Calculations on perovskite SrTiO3 with 1 Ti replaced by Sc and 1 O by F in a supercell of 4 formula units (lowest-energy configuration found, zero stress, space group P1, pseudocubic axes a ≤ b ≤ c, single-domain response at 0 K and constant strain) with r2SCAN+rVV10 with PBEsol's Born charges and ε∞ (remark: this method missed its lab check; functionals disagree on how polar it is; the cell is polar, so this may be a frozen ferroelectric's response; omits the quantum motion that keeps real SrTiO3 non-polar) yield an a-axis relative permittivity between −1 and +1 MV/cm of 101, a polarization change ΔP along a under 1 MV/cm applied in the dielectrically stiffer sense of 8.27 μC/cm2, a stored energy density ∫E dP from 0 to 1 MV/cm along a, in the stiffer sense of 3.62 J/cm³, a polarization change ΔP along a under 1 MV/cm applied in the dielectrically softer sense of 9.40 μC/cm2 and an energy stored per unit volume at 1 MV/cm along a, in the more easily polarised sense of 4.13 J/cm³. Calculations on the surface reaction CH3C(CH3)NH_ads → CH3C(CH3)N_ads + H_ads on single-crystal Mo(111) with harmonic transition-state theory on RPBE//rev-vdW-DF2 yield a log10(k_f/s⁻¹) at 200 °C of 4.6, a log10(k_f/s⁻¹) at 300 °C of 6.1, a log10(k_f/s⁻¹) at 400 °C of 7.2, a log10 of the reverse rate coefficient in s⁻¹ per surface site at 300 °C, for unit coverages of the reacting species of 1.6 and a log10 γ at 300 °C, γ = reaction probability per gas-surface collision of -4.7.